First-principles data

At the r²SCAN level, a (0001) film of MnIr2Al4 (about 13 Å thick (on the ordered crystal's own axes), with Ga for the outermost Al) shows a net magnetization of 0.5 μB/atom. According to r²SCAN, the (101̄0) face of Co₂AlSi₂ (P3̄m1, No. 164) (10.1 Å thick film) has a vacuum work function of 4.8 eV. At the PET-OMat-S (machine-learned potential) level, a neutral Sn vacancy in zinc-blende SnC (F-43m) (32-atom cell, C-rich) shows an E_form of 7.6 eV. At the LDA level, an arsenic dopant on a sulfur site (site 2 of 4) in NbW₃S₄Te₄ (Pm, No. 6) (1/8 substitution) shows an average DOS within approximately ±0.4 eV of the Fermi level of 0.467 states/eV per atom. According to HSE12s, the (110) face of Ag₃Cu₂ (I4/mmm, No. 139) (7.9 Å thick film) has a vacuum work function of 4.1 eV. At the LDA level, Pd substituting for Pb (6-fold site) in Pb3O4 (P42/mbc) (1 in 12) (remark: doubtful: it includes the strain energy of another functional's geometry) shows a substitution energy of 1.1 eV. At the PBEsol level, the (110) face of Ta₅WRu₄ (P4/mmm, No. 123) (6.8 Å thick film) shows a vacuum work function of 4.7 eV. At the r²SCAN level, the (110) face of La₃FeC₃ (Cmcm, No. 63) (13.4 Å thick film) shows a net magnetization of 0.2 μB/atom. At the PET-OMat-S (machine-learned potential) level, a magnesium dopant on a tin site in ordered Ru₂ZnSn₀.₅Ge₀.₅ (P4/mmm, No. 123) (1/4 substitution) shows a substitution energy of 0.6 eV. At the PBEsol level, the (100) face of BaMgO₂ (P4/nmm, No. 129) (11.8 Å thick film) shows a surface energy γ of 0.9 J/m^2. According to r2SCAN+rVV10, Cu2CdGeS3Se (Cm) has a formation energy per atom of -0.5 eV per atom. At the r2SCAN0 level, a lead dopant on an arsenic site in CsKAs₂P (Fmmm, No. 69) (1/12 substitution) shows a theoretical largest energy gap near the Fermi level of 1.069 eV, a theoretical ε(lowest unoccupied) − ε(highest occupied) of 1.069 eV, a net μ_spin per cell of 1 μB and a maximum spin magnetic moment on a single atom of 0.145 μB. According to SevenNet-l3i5 (machine-learned potential), the neutral fluorine interstitial in BaLaNO (Pmc2₁, No. 26) (32-atom cell, chemical potentials of the pure elements) (remark: doubtful: it relaxed to a cell whose proportions differ from the given one's by over 8%) has an E_form of -4.5 eV. According to HSE06, a silver dopant on a magnesium site (site 2 of 3) in Mg₇Sb (P6̄m2, No. 187) (1/42 substitution) (remark: doubtful) has a substitution energy of -0.3 eV. According to r²SCAN, P substituting for Te (site 1 of 2) in CsRbAg2ZrTe4 (P2) (1 in 16) has a substitution energy of 1.7 eV. At the BEEF-vdW level, the (110) face of VW₃Cr₄ (P4/mmm, No. 123) (10.5 Å thick film) shows a vacuum work function of 4.9 eV. At the HSE06 level, Rh substituting for Ti in Ti3Se4 (P63/m) (1 in 12) (remark: doubtful: it includes the strain energy of another functional's geometry) shows a substitution energy of 2.3 eV. At the HSE06 level, In4GaTe4Se (Imm2) shows a theoretical band gap of 0.0 eV. At the BLYP level, the (100) surface of La4InTe3 (I4/mmm) (6.4 Å film) shows a vacuum work function of 2.6 eV. According to PBEsol, a neutral Si vacancy (9-fold site) in HfMoSi4 (P4/mmm) (24-atom cell, from the pure elements) (remark: doubtful: a label or description may not fit the structure that was computed) has an E_form of 2.3 eV. At the r²SCAN level, the (100) face of RbNa₂TaSe₄ (I4̄2m, No. 121) (3.8 Å thick film) shows a surface energy γ of 0.3 J/m^2. According to PBEsol, CsNa₂Bi (Fm3̄m, No. 225) has a formation energy per atom of -0.4 eV per atom. At the LDA level, the (112̄0) face of ordered GaP₀.₅Sb₀.₅ (P3m1, No. 156) (8.1 Å thick film) shows an ionisation energy of 5.1 eV. At the LAK level, the (11-20) surface of InGaAl3P5 (R3m) (3.9 Å film) shows an electron affinity χ of 3.5 eV. According to LDA, Zn substituting for Co (12-fold site) in Co4N (Pm-3m) (1 in 32) has an average DOS within approximately ±0.4 eV of the Fermi level of 1.220 states/eV per atom, a spin polarisation of the electronic states near the Fermi level of -59.35 %, a net μ_spin per cell of 44.19 μB and a maximum spin magnetic moment on a single atom of 1.863 μB. At the r²SCAN level, a mercury dopant on a boron site in RbZn₂BO₃Cl₂ (R32, No. 155) (1/4 substitution) shows a ⟨d⟩ from the doped site to its 3 NNs of 2.067 Å and an atomic volume change ΔΩ/Ω_0 of -2.013 %. According to HSE06, the (010) face of α-La₂WO₆ (8.8 Å thick film) has a theoretical lowest direct band-gap energy E_dir of 4.638 eV. At the r²SCAN level, the (001) face of Fe₂Co (Fmmm, No. 69) (17.8 Å thick film) shows a vacuum work function of 5.0 eV. At the HSE06 level, a phosphorus dopant on a tellurium site in Sc₃As₂Te (P6₃/mmc, No. 194) (1/8 substitution) shows an average DOS within approximately ±0.4 eV of the Fermi level of 0.232 states/eV per atom. At the r²SCAN level, In substituting for Ge (6-fold site) in CaGe2O5 (Pbam) (1 in 8) shows a lattice constant a of 7.388 Å, a unit-cell edge length b of 8.364 Å, a c-axis length of 5.836 Å, a ⟨d⟩ from the doped site to its 6 NNs of 2.106 Å and an atomic volume change ΔΩ/Ω_0 of 3.881 %. At the HSE06 level, a neutral aluminum antisite on the gallium site (site 5 of 6) in ordered In₀.₁₂₅Ga₀.₇₅Al₀.₁₂₅P (P1, No. 1) (32-atom cell, chemical potentials of the pure elements) (remark: doubtful: it includes the strain energy of another functional's geometry) shows an E_form of -0.2 eV. At the PBEsol level, V₂W₃CN₄ (P3m1, No. 156) shows an average DOS within approximately ±0.4 eV of the Fermi level of 0.376 states/eV per atom.